Simulation summary

substitutional P on the Ti site at the coherent C54 TiSi₂(001)/O-terminated α-quartz SiO₂(0001) interface, most stable site, one solute atom per 0.59 nm², matched at 1:1 surface cells, rotated by 0.1°, SiO2 strained by -2.9% and -3.4%, with a the shortest axis and c the longest; DFT-r2SCAN (remark: an idealized interface, with no sites tried inside the SiO2); nearest Si neighbor distance of the P solute: 2.20 Å; nearest Ti neighbor distance of the P solute: 2.72 Å; nearest O neighbor distance of the P solute: 2.91 Å; Q_Bader(P solute): -1.66 e; Voronoi cell volume of the P solute: 17.6 Å^3